Computed values

## aminated monoclinic HfO2(001), with 3.8 bridging NH2 and 3.8 bridging OH per nm², etch step *Hf + *OH + HI(g) → *Hf-I + H2O(g) (HI turning OH into H2O), 1.06 nm² cell
r2SCAN+rVV10 results
remark: the surface is metastable, as it has a lower form
Bader charge of the reacting O atom at the transition state: -1.30 e
Bader charge of the reacting I atom at the transition state: -0.41 e
Bader charge of the reacting H atom at the transition state: 0.29 e

## asymmetric 41.0° grain boundary (1 -11 7)/(3 -3 1) (Σ57) in fluorite CoSi2
r2SCAN results
excess volume per area: 0.12 Å
shortest Si-Si distance: 2.34 Å
shortest Si-Co distance: 2.17 Å
shortest Co-Co distance: 2.46 Å